## amorphous Ga-Zn mixed oxide with a molar Ga-to-Zn ratio of 1:1, Zn atom (bonded to 4 O; 2.43 Å from the defect) at interstitial H (charge +1; as a hydroxyl; nearest metals Zn at 2.4 Å, Ga at 2.4 Å, Zn at 2.4 Å, Ga at 2.6 Å and Zn at 3.0 Å)
LAK on r²SCAN geometries results
remark: such values missed their lab check; a learned potential made the glass
quadrupole coupling C_Q of ⁶⁷Zn: 32.3 MHz

## amorphous Ga-Zn mixed oxide with a molar Ga-to-Zn ratio of 1:2, Zn atom (neighbours O at 1.93, 1.93 and 1.99 Å; H at 1.70 Å; nearest metal Ga at 2.95 Å; 1.7 Å from the defect) at interstitial H (charge -1; as H on metal; nearest metals Zn at 1.7 Å, Ga at 1.7 Å, Ga at 2.7 Å, Zn at 2.8 Å and Zn at 3.1 Å)
LAK on r²SCAN geometries results
remark: such values missed their lab check; a learned potential made the glass; usually not the lowest form at this charge
quadrupole coupling C_Q of ⁶⁷Zn: 15.2 MHz
field-gradient asymmetry η: 0.64

## amorphous In-Zn mixed oxide with a molar In-to-Zn ratio of 1:5, Zn atom (bonded to 4 O; 2.09 Å from the defect) at an O vacancy (charge +2; the missing O was bonded to 4 Zn; nearest metals Zn at 2.1 Å, Zn at 2.4 Å, Zn at 2.5 Å, Zn at 3.1 Å and Zn at 3.2 Å)
LAK on r²SCAN geometries results
remark: such values missed their lab check; a learned potential made the glass; includes a lasting rearrangement of the glass
quadrupole coupling C_Q of ⁶⁷Zn: 39.7 MHz

## amorphous Ga-Zn mixed oxide with a molar Ga-to-Zn ratio of 1:5, Zn atom (bonded to 4 O; 3.51 Å from the defect) at interstitial H (charge -1; as a hydroxyl; nearest metals Zn at 2.3 Å, Zn at 2.3 Å, Ga at 2.4 Å, Zn at 2.4 Å and Zn at 2.6 Å)
r2SCAN meta-GGA results
remark: such values missed their lab check; a learned potential made the glass; it may ionize in a larger cell; metals trap two of the electrons, and in HSE06 such forms are almost never as stable as charge +1
quadrupole coupling C_Q of ⁶⁷Zn: 16.2 MHz
field-gradient asymmetry η: 0.19

## amorphous In-Zn mixed oxide with a molar In-to-Zn ratio of 1:3, Zn atom (bonded to 4 O; 3.99 Å from the defect) (the lower in coupling of 2 such) at an O vacancy with one H 3.9 Å away (charge -1; as H on metal; the missing O was bonded to 1 In and 3 Zn; the metals nearest to the vacant site are Zn at 1.5 Å, Zn at 1.7 Å, Zn at 1.8 Å, Zn at 2.6 Å and Zn at 2.9 Å)
r2SCAN meta-GGA results
remark: such values missed their lab check; a learned potential made the glass; metals trap two of the electrons, and in HSE06 such forms are almost never as stable as charge +1
quadrupole coupling C_Q of ⁶⁷Zn: -20.6 MHz
field-gradient asymmetry η: 0.87